DFT results

transition-state theory on rev-vdW-DF2//r²SCAN+rVV10 (no better than guessing on published processes) gives the initial uptake of MoOCl4 with no inhibitor on bare Mo(110) against ZrO₂(1̄11) (monoclinic, hydroxylated, 4.5 bridging OH per nm²) (10 Pa precursor partial pressure) (remark: this method missed its lab check on sticking probabilities; first steps on ideal surfaces, not a film's selectivity; this approach missed its lab check on selectivity; uptake on Mo(110) may be too high) a log10 of the uptake rate on Mo(110) over that on ZrO2 (250 °C) of 0.0, a log10 of the uptake rate on Mo(110) over that on ZrO2 (400 °C) of 0.0 and a log10 of the uptake rate on Mo(110) over that on ZrO2 (550 °C) of 0.0.